DFT results

Crystal & Symmetry & System & Method & Remark & Result \\
\hline
SnZn4Au3Sr2 & No. 115 & substitutional Ba on the Sr site (Ba_Sr), 12.5% Ba & DFT-r2SCAN & - & DOS near EF (about ±0.4 eV) 0.423 states/eV per atom \\
Sc2HfO5 & Cmcm & - & SevenNet-l3i5+D3(BJ) (machine-learned potential) & - & volume 13 A^3/atom \\
SnCuPdCo & No. 156 & substitutional Ni on the Co site (Ni_Co), 1 in 9 & SG4 & - & DOS near EF (about ±0.4 eV) 0.977 states/eV per atom \\
BiZr(0 0 1) surface & No. 129 & 18.8 Å film & DFT-PBEsol & - & DOS near EF (about ±0.2 eV) 0.592 states/eV per atom \\
Ir6ZrHf & No. 123 & substitutional vanadium on the Zr site, 1 in 4 & DFT-r2SCAN & - & a-axis lattice constant 5.557 Å; cell parameter along the c axis 3.936 Å; average distance from the dopant site to its 12 nearest neighbors 2.713 Å; relative change in mean atomic volume -1.299 % \\
RuLa3 & No. 62 & substitutional Fe on the Ru site (Fe_Ru), 1 in 8 & TASK & - & DOS near EF (about ±0.4 eV) 0.904 states/eV per atom \\
orthorhombic magnesium germanium nitride & No. 33 & substitutional Cd on the Ge site (Cd_Ge), 1 in 8 & DFT-r2SCAN & - & a-axis lattice constant 5.585 Å; unit-cell edge length b 6.659 Å; cell parameter along the c axis 5.208 Å; average distance from the dopant site to its 4 nearest neighbors 2.172 Å; relative change in mean atomic volume 3.162 % \\
SrGe2O5 & No. 2 & neutral interstitial H atom (H_i), 48-atom cell & DFT-HSE06 & - & theoretical largest energy gap near the Fermi level 4.108 eV; theoretical E_LUMO − E_HOMO 0.000 eV \\
GaAlCoIr2HfTi2 & No. 24 & - & PET-OMat-S (machine-learned potential) & doubtful: it relaxed to a cell whose proportions differ from the given one's by over 8% & volume 15 A^3/atom \\
Zn5ZrMg4(1 1 0) surface & No. 123 & 9.1 Å film & r2SCAN+D3(BJ) & doubtful: it includes the strain energy of another functional's geometry & surface energy per unit area 1.2 J/m² \\
CuGeAsS & R3m & P substituting for As, 12.5% P & DFT-r2SCAN & - & a-axis lattice constant 3.832 Å; cell parameter along the c axis 18.77 Å; average distance from the dopant site to its 4 nearest neighbors 2.357 Å; relative change in mean atomic volume -0.834 % \\
Mo3VHf2Si3 & No. 38 & - & DFT-PBEsol & - & theoretical E_gap 0.0 eV \\